Calculated properties

Task: estimate the PET-MAD-S 1.6 (machine-learned potential) result for BaTa2As2O11 (R-3m) (-1.2% biaxial strain in the (11-20) plane).
Answer: energy difference ΔE with respect to the unstrained lattice 2.119 meV per atom and average in-plane normal stress (+ tensile, − compressive) -1.847 GPa

Q: What does CHGNet 0.3.0+D3(BJ) (machine-learned potential) give for Mg3Mn3Se4Te2 (P3m1) (+1% biaxial strain in the (0001) plane) (remark: not the ground state)?
A: The energy difference ΔE with respect to the unstrained lattice is 0.611 meV per atom and the average in-plane normal stress (+ tensile, − compressive) is 0.334 GPa.

Task: estimate the rVV10 result for Hf₂Sn₃S₁₀ (P3̄m1) (applied [112̄0]–[0001] shear of +5.4%).
Answer: energy difference ΔE with respect to the unstrained lattice 1.985 meV per atom and stress in shear 0.502 GPa

Task: estimate the r2SCAN+SOC result for Cu₂CdSiSTe₂Se (Cm) (applied [100]–[010] shear of +3.6%).
Answer: energy difference ΔE with respect to the unstrained lattice 1.551 meV per atom and stress in shear 0.570 GPa

Task: estimate the PBEsol result for trigonal AgC2N3 (P3121) (+3% uniaxial strain along [1-100]).
Answer: energy difference ΔE with respect to the unstrained lattice 0.361 meV per atom and stress along the uniaxial loading direction (positive for tension) 0.262 GPa

Q: What does r2SCAN+D3(BJ) give for YFI₂ (P6₃/mmc) (biaxially strained by -1.5% in the (112̄0) plane)?
A: The energy difference ΔE with respect to the unstrained lattice is 2.264 meV per atom and the average in-plane normal stress (+ tensile, − compressive) is -0.897 GPa.

Q: What does LDA give for h-BN (P63/mmc) (+1.2% uniaxial strain along [1-100])?
A: The energy difference ΔE with respect to the unstrained lattice is 3.377 meV per atom and the stress along the uniaxial loading direction (positive for tension) is 10.64 GPa.

Q: What does MACE-MPA-0 (machine-learned potential) give for CsNa₂Bi (Pmmn) (-1.5% strain along [010], no Poisson relaxation)?
A: The energy difference ΔE with respect to the unstrained lattice is 0.529 meV per atom and the stress along the uniaxial loading direction (positive for tension) is -0.279 GPa.

Q: What does r2SCAN+SOC give for BaPt₂As (I4̄2d) (-3% strain applied along the [110] axis)?
A: The energy difference ΔE with respect to the unstrained lattice is 2.873 meV per atom and the stress along the uniaxial loading direction (positive for tension) is -1.130 GPa.

Task: estimate the PET-MAD-S 1.6 (machine-learned potential) result for strontium orthogermanate (I4/mmm) (biaxially strained by -1% in the (001) plane).
Answer: energy difference ΔE with respect to the unstrained lattice 1.875 meV per atom and average in-plane normal stress (+ tensile, − compressive) -2.384 GPa

Task: estimate the PET-OMAD-S (machine-learned potential) result for Ca₃Sn₂PbTe₆ (C2/m) (+1% (001) biaxial strain, out-of-plane dimension fixed).
Answer: energy difference ΔE with respect to the unstrained lattice 1.946 meV per atom and average in-plane normal stress (+ tensile, − compressive) 0.961 GPa

Task: estimate the PBEsol result for Al₃NP₂ (P4̄m2) (+1.5% strain applied along the [001] axis).
Answer: energy difference ΔE with respect to the unstrained lattice 0.843 meV per atom and stress along the uniaxial loading direction (positive for tension) 1.141 GPa

Q: What does PBEsol give for KNaTl2I4 (P2/m) (-3% uniaxial strain along [100])?
A: The energy difference ΔE with respect to the unstrained lattice is 1.261 meV per atom and the stress along the uniaxial loading direction (positive for tension) is -0.329 GPa.

Task: estimate the PBEsol result for ordered Cd₀.₅Zn₀.₅Sn₀.₅Ge₀.₅O₂ (Pm) (applied [010]–[001] shear of +4.5%).
Answer: energy difference ΔE with respect to the unstrained lattice 2.377 meV per atom and stress in shear 1.202 GPa

Q: What does PBEsol give for half-Heusler lithium zinc nitride (-0.5% strain applied along the [111] axis)?
A: The energy difference ΔE with respect to the unstrained lattice is 0.167 meV per atom and the stress along the uniaxial loading direction (positive for tension) is -0.976 GPa.

Task: estimate the r2SCAN+rVV10 result for SrCaZrPbO6 (R3) (-1.6% uniaxial strain along [1-100]).
Answer: energy difference ΔE with respect to the unstrained lattice 2.090 meV per atom and stress along the uniaxial loading direction (positive for tension) -2.990 GPa

Q: What does MACE-MPA-0+D3(BJ) (machine-learned potential) give for Cd₃Zn₄Se₇ (R3m) (+2% (0001) biaxial strain, out-of-plane dimension fixed)?
A: The energy difference ΔE with respect to the unstrained lattice is 7.368 meV per atom and the average in-plane normal stress (+ tensile, − compressive) is 2.228 GPa.

Task: estimate the MACE-MPA-0 (machine-learned potential) result for Cu2SnS3 (Imm2) (-2% biaxial strain in the (001) plane).
Answer: energy difference ΔE with respect to the unstrained lattice 3.249 meV per atom and average in-plane normal stress (+ tensile, − compressive) -1.300 GPa

Task: estimate the Tersoff (force field) result for 4H-silicon carbide (biaxially strained by -0.5% in the (101̄0) plane).
Answer: energy difference ΔE with respect to the unstrained lattice 0.917 meV per atom and average in-plane normal stress (+ tensile, − compressive) -2.940 GPa

Task: estimate the PET-OMat-S (machine-learned potential) result for Li3Ga (Fm-3m) (-1.2% biaxial strain in the (110) plane).
Answer: energy difference ΔE with respect to the unstrained lattice 0.954 meV per atom and average in-plane normal stress (+ tensile, − compressive) -0.810 GPa

Q: What does PBEsol give for ordered In₀.₂₅Al₀.₇₅P₀.₂₅Sb₀.₇₅ (R3m) (-1% strain applied along the [112̄0] axis)?
A: The energy difference ΔE with respect to the unstrained lattice is 0.708 meV per atom and the stress along the uniaxial loading direction (positive for tension) is -0.809 GPa.

Q: What does WC give for B20 RuGe (P213) (-3% uniaxial strain along [001])?
A: The energy difference ΔE with respect to the unstrained lattice is 7.177 meV per atom and the stress along the uniaxial loading direction (positive for tension) is -5.441 GPa.

Q: What does PBEsol give for rhombohedral perovskite potassium niobate (biaxially strained by -0.5% in the (101̄0) plane)?
A: The energy difference ΔE with respect to the unstrained lattice is 0.370 meV per atom and the average in-plane normal stress (+ tensile, − compressive) is -0.833 GPa.

Task: estimate the PBEsol result for zinc-blende Si₀.₅Ge₀.₅ (+3.6% strain applied along the [001] axis).
Answer: energy difference ΔE with respect to the unstrained lattice 9.513 meV per atom and stress along the uniaxial loading direction (positive for tension) 4.045 GPa